[r2SCAN-D4//PBE0-D3(BJ)] gas-phase reaction Te(vinyl)Cl → TeCl + vinyl (remark: not checked against measurements; spin-orbit coupling is treated only roughly): reaction enthalpy for bond cleavage at 298 K = 239.6 kJ/mol
[CCSD(T)//PBE0-D3(BJ)] the gas-phase reaction Ti(NMe2)3(OCH2CF3) → Ti(NMe2)3 + OCH2CF3 (remark: not checked against measurements): reaction enthalpy for bond cleavage at 298 K = 478.2 kJ/mol
[ωB97M-V//PBE0-D3(BJ)] gas-phase reaction WCp(CO)2(NO) → W(CO)2(NO) + Cp (remark: not checked against measurements): reaction enthalpy for bond cleavage at 298 K = 568.2 kJ/mol, Δ_rG (298 K, 1 bar) = 504 kJ/mol, Δ_rG (500 K, 1 bar) = 459 kJ/mol, Δ_rG (700 K, 1 bar) = 414 kJ/mol
[r2SCAN-D4//PBE0-D3(BJ)] gas-phase reaction GaH2(SiH3) → GaH(SiH3) + H (remark: not checked against measurements): reaction enthalpy for bond cleavage at 298 K = 317.7 kJ/mol